## short-circuited Ru(0001)/Pca2_1-ZrO2(111)/Ru(0001) heterostructure, 6 cation planes thick, hcp Ru strained to fit the film, abrupt single-domain model, polarization counted from cubic fluorite, polarized from bottom to top, with one O vacancy just under cation plane 6 from the bottom (by its place in the cubic fluorite), on a site that is threefold in the bulk, one per 46 Å², neutral cell
PBEsol on r²SCAN+rVV10 geometries results
remark: not checked against measurements
defect formation energy of the vacancy (chemical potential from O2 at 0 K, no correction applied): 4.48 eV